Computed values

AlCl₃/a-SiO₂ (dried surface, strained exposed Si, 1.4 free OH nm⁻²), coverage 0.69 per nm², reacted: split into AlCl2 (on O) and Cl (on Si), 1 Al-Cl bond opened; rev-vdW-DF2//r2SCAN+rVV10 (remark: the same calculation in r2SCAN+rVV10 missed its lab check; one small patch, and a learned potential made the glass; counts from the monomer, though the vapour can be largely dimers; the surface is metastable, as it has a lower form; other products may be lower); reactive adsorption energy from the gas (negative if exothermic) -2.65 eV